cubic Co₃O₄, (111) plane strained biaxially by +2.4%, remaining dimensions unchanged by PET-OMat-S (machine-learned potential) => E(ε) − E(0) 14.93 meV atom⁻¹, mean in-plane stress (negative in compression) 9.919 GPa
Cu2InGaO4 [P-3m1], +2.4% biaxial strain in the (0001) plane, other dimensions held by MACE-MPA-0 (machine-learned potential) => E(ε) − E(0) 11.53 meV atom⁻¹, mean in-plane stress (negative in compression) 5.583 GPa
BiSb₅Se₃Te₆, 2D sheet, uniaxially strained by +1.5% along a shortest lattice vector, transverse dimensions unchanged by CHGNet 0.3.0 (machine-learned potential) => E(ε) − E(0) 0.333 meV atom⁻¹, uniaxial stress (tension positive) 0.227 N/m
cubic SrTiO3 [Pm-3m], +2% biaxial strain in the (001) plane by DFT (PBE) => E(ε) − E(0) 10.15 meV atom⁻¹, mean in-plane stress (negative in compression) 6.255 GPa
ordered Sn₀.₃₇₅Si₀.₁₂₅Ge₀.₅ [P3m1], (112̄0) in-plane biaxial strain of -0.5% by DFT (PBE) => E(ε) − E(0) 0.100 meV atom⁻¹, mean in-plane stress (negative in compression) -0.144 GPa
Ta2O5 [Pmmn], +1.5% biaxial strain in the (100) plane by PET-OMat-S+D3(BJ) (machine-learned potential) (remark: doubtful) => E(ε) − E(0) 7.033 meV atom⁻¹, mean in-plane stress (negative in compression) 4.944 GPa
ordered Sn₀.₁₂₅Si₀.₈₇₅C [Pm], [010], [001] shear strain component = +6.75% by DFT (r2SCAN) => E(ε) − E(0) 23.14 meV atom⁻¹, tangential stress 9.941 GPa
Y2TaNbO8 [C222], -1.2% uniaxial strain along [001] by DFT (PBE) => E(ε) − E(0) 0.778 meV atom⁻¹, σ_uniaxial (tensile > 0) -1.327 GPa